First-principles data

Formula	Space group	System	Functional	Remark	Result
indium gallium oxide (amorphous, 1 In per 1 Ga)	-	O atom (bonded to 1 In and 2 Ga at 1.88 to 2.27 Å), pristine structure from quench run 3	LAK on r2SCAN geometries	such values missed their lab check; a learned potential made the glass	C_Q(¹⁷O) 4.42 MHz
tricarbonyl(1,3-cyclohexadiene)ruthenium adsorbed on α-cristobalite SiO2(101) with 2.4 OSiMe3 and 2.4 OH per nm²	-	0.61 intact molecules per nm²	rev-vdW-DF2//r2SCAN+rVV10	not checked against measurements; distant slab atoms move, so it may depend on the cell's size; one of several forms of this termination	E_ads (negative for stable adsorption) -0.50 eV
ZnO (P63mc) with Sb on 1.39% of the Zn sites (5.9×10²⁰ cm⁻³)	-	periodic array of neutral dopants, at the undoped r2SCAN lattice, site symmetry 3m, no spin-orbit coupling	TASK on r2SCAN geometries	not checked against measurements; another form is close in energy, and other methods may prefer it; one dopant per cell can't show mixed charge states	n/ND 1
gas-phase oxygen transfer Ir(C2H4)Cp + N2O → IrO(C2H4)Cp + N2	-	-	transition-state theory with Eckart tunneling on PBE0-D3(BJ)//ωB97X-D3(BJ)	the same calculation in ωB97M-V missed its lab check on rates; spin-contaminated	log10 k_HPL at 100 °C (k in cm³/molecule/s) -17.7; log10 k_HPL at 200 °C (k in cm³/molecule/s) -17.0; log10 k_HPL at 300 °C (k in cm³/molecule/s) -16.4; log10 k_HPL at 400 °C (k in cm³/molecule/s) -15.9
the bcc W(110) / 6 atomic planes of rock-salt TiN(001) / bcc W(110) junction	-	listed from the bottom up, matched at 15:12:15 surface cells, strained by up to 2.2%, each crystal's close-packed rows turned from the last one's by 8° then 8°	DFT-r2SCAN	an idealized interface	interlayer spacing between the lower W and the TiN 2.09 Å; smallest tungsten-nitrogen distance between the lower W and the TiN 2.12 Å; smallest tungsten-titanium distance between the lower W and the TiN 2.65 Å
ζ-niobium(V) oxide	-	interstitial Mg	DD-RSH-CAM	a lower state may be missing; this method missed its lab check on levels	E_ZPL (hole capture, initial charge +1) 4.37 eV; Franck-Condon shift dFC for capture of a hole by a center of charge +1 0.94 eV; average phonon energy for hole capture in charge state +1 92 meV; lower bound on the Huang–Rhys factor S for hole capture in charge state +1 10.2; ΔEb (classical, nonradiative hole capture, q = +1) 3.16 eV; luminescence peak if a centre of charge +1 captures a hole radiatively 3.44 eV
gaseous V(iBu)Cl3	-	-	PBE0-D3(BJ)	-	distance from the central V to the ligand C atom 1.971 Å; min. d(V-Cl) (central atom–ligand) 2.147 Å; r_max(V–Cl), central atom to ligand 2.167 Å; intrinsic atomic orbital (IAO) charge of the central V atom 1.19 e; central-atom V charge from Bader charge analysis 1.79 e
Mo3Al	Pm-3n	interstitial O, most stable site, O taken from H2O with release of H2	PBEsol on rescaled r2SCAN geometries	not checked against measurements	solution energy E_sol excluding zero-point energy 2.58 eV; zero-point-corrected dissolution energy (zero-point term from r²SCAN) 2.39 eV